First-principles data

Calculations on a Sb substitutional on Si (4-fold site) in tetragonal Si5C3 (I-42m) (10% Sb) with r2SCAN+SOC yield a calculated HOMO-LUMO gap of 0.000 eV. With r2SCAN+SOC, we obtain for hexagonal Sc4InGeC2 (P-6m2) an electronic density of states near the Fermi level (within about 0.4 eV) of 0.348 states/eV per atom. Calculations on hexagonal LaIr (P6_3/mmc) with DFT-r2SCAN yield an electronic density of states near the Fermi level (within about 0.4 eV) of 0.418 states/eV per atom. With DFT-HSE06, we obtain for orthorhombic SrPtAl3 (Fmm2) an electronic density of states near the Fermi level (within about 0.4 eV) of 0.387 states/eV per atom, a Voigt–Reuss–Hill shear modulus of 39.30 GPa, an E_VRH of 101.2 GPa, a Poisson's ratio (Voigt–Reuss–Hill average) of 0.287, a longitudinal wave velocity of the polycrystalline aggregate of 4.764 km s⁻¹ and an aggregate shear-wave velocity V_S of 2.602 km s⁻¹.